Computed values

The neutral Ga vacancy (V_Ga) (9-fold site) in Co2Ga4Hf3 (P3) (supercell size: 27 atoms) was studied in r2SCAN, where its electronic DOS in a window of about ±0.4 eV centered on the Fermi energy equals 0.508 states/eV per atom. Mo2NiRh (Pmmm) was studied in HSE06, where its electronic DOS in a window of about ±0.4 eV centered on the Fermi energy equals 0.540 states/eV per atom.